Calculated properties

formula	symmetry	system	theory	result
tetragonal AlGa4P4As	I-4, #82	neutral interstitial F, 30-atom supercell	DFT-PBEsol	calculated widest gap near the Fermi level 1.496 eV; calculated gap between filled and empty levels 0.000 eV
K2Ge2F4ICl	Pm	-	DFT-PBEsol	formation energy -2.00 eV/atom